With LDA, we obtain for Br6 In2 Zr1 (P-3m1) (remark: without LO-TO splitting) a top optical phonon of 236 cm⁻¹. Calculations on Sr2CdSe2F2 (P-4m2) with LDA yield a mean electron mass of 0.24 electron masses. With ωB97X, we obtain for Cs1 Li1 O2 Zn1 (I-4m2) a computed smallest direct gap of 9.131 eV. With r2SCAN+D3(BJ)-ATM, we obtain for Ga6 S1 Se5 (P3m1) (under 1.5 GPa) a volume of 23 Å³ per atom. With rev-vdW-DF2, we obtain for NiGaSn (F-43m) a computed band gap of 0.0 eV. Calculations on C4 Hf1 Si1 Zr2 (P3m1) (+1.5% biaxial strain parallel to (11-20)) with LDA yield an energy relative to the unstrained cell of 5.271 meV/atom and a mean in-plane stress, positive in tension of 4.241 GPa. With r2SCAN, we obtain for BaSe (barium selenide) (P6_3/mmc) a bulk modulus of 37 GPa. In experiments on BaSe (Fm-3m), the bulk modulus is 43 GPa (high-pressure x-ray diffraction). With SCAN+rVV10, we obtain for Ag1 Al1 La1 Y1 (P4mm) a volume of 25 Å³ per atom. Calculations on Al2 Ir5 La1 (I4/mmm) (lattice fixed to that of LaPt5Al2) with HSE06 yield a lowest optical phonon at the zone centre (negative if imaginary) of -31.12 cm⁻¹. With PBEsol, we obtain for Al1 B4 N5 (I-4) (under 2 GPa) a volume of 7 Å³ per atom. With r2SCAN, we obtain for Al1 P1 S2 Te2 (P1) a mean electron mass of 0.75 electron masses. With rVV10, we obtain for GaAt3 (C2/m) a highest zone-centre vibration of the computed cell of 152.2 cm⁻¹. With PBEsol, we obtain for Li1 Sr1 (P4/mmm) a computed band gap of 0.0 eV. Calculations on Zr2AuZn (Pmm2) with PET-OMat-S (machine-learned potential) yield a shear modulus (Hill average) of 33.03 GPa, a Young's modulus (Hill average) of 90.08 GPa, a Poisson's ratio (Hill average) of 0.363, a longitudinal speed of sound in a polycrystal of 4.003 km/s, a transverse speed of sound in a polycrystal of 1.854 km/s and an elastic Debye temperature of 232.1 K. Calculations on Ta2Mo2GeSi (P4mm) with AM05 yield a density of states within about 0.2 eV of the Fermi level of 0.731 states/eV per atom. With PBEsol, we obtain for Pb2Cl5F (I4mm) (remark: doubtful: the cell and its end members may not have kept one structure) an energy of mixing from PbF3 and PbCl3 in the Fm-3m structure of -8.372 meV/atom.